First-principles data

Aluminum on the boron site (Al(B)) (3-fold site) in YNiB4 (I4/mmm, no. 139) (substituted fraction x = 1/16) was studied in DFT-PBEsol, where its ΔE_sub equals 2.62 eV.
Within DFT-HSE06, W substituting for Na (site 1 of 2) in C14 Laves phase Na2Ba (P63/mmc) (1 in 24) is found to have a ΔE_sub of 6.57 eV.
Ti substituting for Zr in ZrTa3C4 (Pmmm) (1 in 4) was studied in mBEEF (remark: doubtful: it includes the strain energy of another functional's geometry), where its ΔE_sub equals -0.10 eV.
Aluminum on the silicon site (Al(Si)) (site 1 of 6) in Si3C2Ge (P1, no. 1) (substituted fraction x = 1/12) was studied in PET-OMat-S (machine-learned potential), where its ΔE_sub equals -0.27 eV.
Silver on the gold site (Ag(Au)) in Co2AuSi4 (R-3m, no. 166) (substituted fraction x = 1/4) was studied in vdW-DF3-opt2 (remark: doubtful: it includes the strain energy of another functional's geometry), where its ΔE_sub equals 0.62 eV.
Within DFT-HSE06, selenium on the nitrogen site (Se(N)) in NbCrN (P4/nmm, no. 129) (substituted fraction x = 1/8) is found to have a ΔE_sub of 4.00 eV.
Germanium on the oxygen site (Ge(O)) in rock-salt burnt lime (substituted fraction x = 1/27) was studied in DFT-r2SCAN, where its ΔE_sub equals 10.74 eV.
Within DFT-r2SCAN, zinc on the silver site (Zn(Ag)) in La6AgGa (C2/m, no. 12) (substituted fraction x = 1/4) (remark: doubtful: it relaxed to a cell whose proportions differ from the given one's by over 8%) is found to have a ΔE_sub of -0.17 eV.
Within SevenNet-l3i5 (machine-learned potential), tin on the zinc site (Sn(Zn)) in Ca5Zn2Al (Fmmm, no. 69) (substituted fraction x = 1/8) is found to have a ΔE_sub of -1.10 eV.
Within DFT-HSE06, lanthanum on the barium site (La(Ba)) in Ba2OsInO6 (Fm-3m, no. 225) (substituted fraction x = 1/8) (remark: not the ground state) is found to have a ΔE_sub of -1.00 eV.
Hafnium on the titanium site (Hf(Ti)) in Zr2TiGeO8 (C222, no. 21) (substituted fraction x = 1/4) was studied in BEEF-vdW (remark: doubtful: it includes the strain energy of another functional's geometry), where its ΔE_sub equals -1.61 eV.
Pb substituting for W (12-fold site) in W (Pm-3n) (1 in 32) was studied in r2SCAN+SOC (remark: doubtful: it includes the strain energy of another functional's geometry), where its ΔE_sub equals 3.33 eV.
Within DFT-PBEsol, yttrium on the lanthanum site (Y(La)) in LaPdSi (P213, no. 198) (substituted fraction x = 1/8) is found to have a ΔE_sub of 0.02 eV.
Within DFT (LDA), Li substituting for Pd in Mg4Pd3 (R-3) (1 in 12) (remark: doubtful: it includes the strain energy of another functional's geometry) is found to have a ΔE_sub of 1.08 eV.
Sulfur on the arsenic site (S(As)) (site 3 of 4) in Al4As3Sb (Cm, no. 8) (substituted fraction x = 1/12) was studied in DFT-r2SCAN, where its ΔE_sub equals 0.49 eV.
Indium on the silicon site (In(Si)) (next to 3 C) in Ge2SiC (Pm, no. 6) (substituted fraction x = 1/6) was studied in r2SCAN+rVV10 (remark: doubtful: it includes the strain energy of another functional's geometry), where its ΔE_sub equals 0.42 eV.
Bi substituting for Mn in Sr2MnTe2F2 (P-4m2) (1 in 4) was studied in DFT-PBEsol, where its ΔE_sub equals 1.38 eV.
P substituting for Se (next to 1 Ca and 3 Mo) in CaMo6Se8 (R-3) (1 in 16) was studied in BLYP (remark: doubtful: it includes the strain energy of another functional's geometry), where its ΔE_sub equals 0.97 eV.
Within r2SCAN+rVV10, Pb substituting for Ge (site 2 of 3) in SnGe6Si (I-4) (1 in 24) is found to have a ΔE_sub of 0.91 eV.
Rhodium on the iridium site (Rh(Ir)) in Zr5Ir3 (P63/mcm, no. 193) (substituted fraction x = 1/12) was studied in r2SCAN+rVV10, where its ΔE_sub equals 0.40 eV.
Within DFT-r2SCAN, Hf substituting for Zr in Zr2IrNi3Si4 (P-4m2) (1 in 8) is found to have a ΔE_sub of 0.41 eV.
Within PET-OMat-S (machine-learned potential), arsenic on the zinc site (As(Zn)) in ZnSiO3 (zinc metasilicate) (Ibam, no. 72) (substituted fraction x = 1/8) is found to have a ΔE_sub of 3.29 eV.
Pt substituting for Zn in ZnTe (F-43m) (1 in 16) was studied in DFT-r2SCAN (remark: doubtful), where its ΔE_sub equals 1.97 eV.
Within DFT-r2SCAN, chlorine on the oxygen site (Cl(O)) in pyrite-type plumbic oxide (substituted fraction x = 1/16) is found to have a ΔE_sub of 1.06 eV.